First-principles data

formula & space group & case & method & result & observed \\
\hline
Pb$_{2}$BiTaO$_{6}$ & P4/mmm & at 3 GPa & GGA-PBE & lattice constant a 4.238 Å; lattice constant c 8.506 Å; density 9.786 g/cm³; mean distance to the nearest neighbour 2.233 Å; shortest distance from Bi to its first shell of neighbours 2.119 Å; longest distance from Bi to its first shell of neighbours 2.319 Å & - \\
rock-salt barium sulphide & Fm$\bar{3}$m & - & GGA-PBEsol & lattice constant a 6.343 Å; density 4.410 g/cm³; mean distance to the nearest neighbour 3.171 Å; shortest distance from Ba to another atom 3.171 Å & a = 6.381 Å (NaCl (B1) type), density 4.25 g/cm³ (given as specific gravity) \\
CdZn3S3Se & R3m & -1% uniaxial strain along [0001] & GGA-PBEsol & lattice constant a 7.875 Å; lattice constant c 9.477 Å; density 4.734 g/cm³; mean distance to the nearest neighbour 2.369 Å; shortest distance from S to its first shell of neighbours 2.337 Å; longest distance from S to its first shell of neighbours 2.500 Å & - \\
lutetium tantalate & P$\bar{4}$m2 & - & GGA-PBE & lattice constant a 3.575 Å; lattice constant c 5.398 Å; density 10.11 g/cm³; mean distance to the nearest neighbour 2.085 Å; shortest distance from Ta to another atom 2.016 Å & LuTaO4 (phase not stated): density 9.75 g/cm³ \\
CdZn2S3 & P3m1 & -1.5% uniaxial strain along [11-20] & GGA-PBE & lattice constant a 3.952 Å; lattice constant c 19.62 Å; density 4.293 g/cm³; mean distance to the nearest neighbour 2.381 Å; shortest distance from Cd to its first shell of neighbours 2.505 Å; longest distance from Cd to its first shell of neighbours 2.549 Å & - \\
BaCa2Ti3O9 & Cmmm & at 1.5 GPa & r2SCAN meta-GGA & lattice constant a 5.523 Å; lattice constant b 16.50 Å; lattice constant c 3.893 Å; density 4.730 g/cm³; mean distance to the nearest neighbour 2.088 Å; shortest distance from O to its first shell of neighbours 1.919 Å & - \\
V$_{6}$Ni$_{6}$B & Fd$\bar{3}$m & - & GGA-PBE & lattice constant a 10.69 Å & - \\
HgNCl & P21/c & at 4 GPa & r2SCAN meta-GGA & lattice constant a 5.975 Å; lattice constant b 7.529 Å; lattice constant c 6.825 Å; density 6.265 g/cm³; mean distance to the nearest neighbour 2.022 Å & - \\